Simulation summary

DFT-HSE06 gives Sc2AgAuAl2 (space group P3) a computed bandgap energy of 0.00 eV.
DFT (LDA) predicts that uranium-site strontium in C15 UAl2 (1 in 8) (remark: doubtful) has a total magnetization of the cell of 15.09 μ_B.
r²SCAN+D3(BJ) gives PbCdI4 (space group C2/m) a harmonic mean of the directional hole effective masses of 0.981 mₑ.
DFT-PBEsol predicts that vanadium-site tin in V4AlSe8 (space group F-43m) (1 in 8) (remark: doubtful: the cells may be in different spin or electronic states, so their differences needn't come from the stated change) has a density of electronic states g(E) within roughly 0.4 eV on either side of the Fermi level of 0.494 states/eV per atom, a spin polarization near the Fermi level of 18.09 % and a total magnetization of the cell of 6.232 μ_B.
DFT-HSE06 predicts that the (100) facet of Mg6AuZn (space group I4/mmm) (4.6 Å film) (remark: doubtful) has a work function of 3.78 eV.
DFT-PBEsol gives hafnium-site titanium in Hf2Zn (space group I4/mmm) (1 in 18) a density of electronic states g(E) within roughly 0.4 eV on either side of the Fermi level of 0.756 states/eV per atom.
SG4 gives Y3RhIn2Al3 (space group P31m) a density of electronic states g(E) within roughly 0.4 eV on either side of the Fermi level of 0.441 states/eV per atom.
PET-OMAD-S+D3(BJ) (machine-learned potential) predicts that titanium-site selenium in 1T-TiS2 (space group P-3m1) (1 in 9) has a substitutional energy of 5.02 eV.
PBEsol+DMFT predicts that ZrNbSb (space group I4/mmm) has a largest local d moment surviving at long times in the paramagnet of 0.083 μ_B, a maximum instantaneous local moment of a d shell of 1.698 μ_B and a quasiparticle mass enhancement of 1.052.
MS-B86bl predicts that Sc8Si (space group I4/mmm) has a density of electronic states g(E) within roughly 0.4 eV on either side of the Fermi level of 1.526 states/eV per atom.
sX-LDA predicts that the (010) surface of Cd2HgSSe2 (space group Cmc21) (7.4 Å film) has a conduction band minimum below the vacuum level of 4.62 eV.
DFT-HSE06 predicts that Cs3K2AuAs2 (space group R-3m) has a computed bandgap energy of 1.56 eV.
BEEF-vdW predicts that the (001) surface of V2MoAu (space group P4/nmm) (12.3 Å film) has a work function of 5.05 eV.
r²SCAN+rVV10 predicts that oxygen-site chlorine (site 1 of 2) in Na3Ca2TaO6 (space group Fddd) (1 in 12) has a total magnetization of the cell of 1 μ_B.
PET-OMAD-S (machine-learned potential) predicts that a neutral antimony-on-zirconium antisite defect (17-fold site) in Zr5Sb3P (space group P63/mcm) (36-atom cell, from the pure elements) has an E_form of 3.47 eV.
DFT (LDA) gives the (11-20) surface of MgYAu2Zn2 (space group P-3m1) (8.9 Å film) a work function of 3.79 eV.